{"compound": "LaRuSi₂", "space_group": "P2₁/m, no. 11", "method": "r²SCAN", "atomic volume [Å³/atom]": 19.1}
{"compound": "BaBiCuS3", "space_group": "Cmcm", "method": "r2SCAN+rVV10", "shear modulus of elasticity [GPa]": 27, "E [GPa]": 69}